Calculated properties

HSE06+D3(BJ) gives a complex of added H and an O dangling bond (two Hf nearest neighbors) in the vicinity of the a-HfO₂/single-layer WSe₂ interface (1.4 Å deep in a-HfO₂, measured from interface 2) (remark: one site in one model; a lower structure may be missing; not checked against measurements) a binding energy (positive if bound) relative to interstitial H 5.3 Å into the amorphous HfO2 (Fermi level at the VBM of monolayer WSe2) of 1.21 eV, a binding energy (positive if bound) relative to interstitial H 5.3 Å into the amorphous HfO2 (Fermi level at mid-gap of monolayer WSe2) of 1.21 eV and a binding energy (positive if bound) relative to interstitial H 5.3 Å into the amorphous HfO2 (Fermi level at the CBM of monolayer WSe2) of 0.78 eV.